First-principles data

When the initial uptake of bis(tert-butylimido)bis(dimethylamido)molybdenum after the inhibitor butanal (100 Pa; a full layer wherever it stays) on bare TiN(100) versus amorphous Al2O3 with 7.2 OH per nm² (precursor gas at 10 Pa) is calculated with transition-state theory on rev-vdW-DF2//r2SCAN+rVV10 (no better than guessing on published processes) (remark: this method missed its lab check on sticking probabilities; first steps on ideal surfaces, not a film's selectivity; one patch of a glass that a learned potential made; the limits are for a further step that takes 1 s or no time; the slab has a lower form; this approach missed its lab check on selectivity; uptake on Al2O3 is rough; uptake on TiN(100) is rough), the lower limit of log10 of the uptake rate on TiN(100) over that on Al2O3 (250 °C) is -52.6, the lower limit of log10 of the uptake rate on TiN(100) over that on Al2O3 (350 °C) is -44.4, the upper limit of log10 of the uptake rate on TiN(100) over that on Al2O3 (250 °C) is -51.3 and the upper limit of log10 of the uptake rate on TiN(100) over that on Al2O3 (350 °C) is -43.3.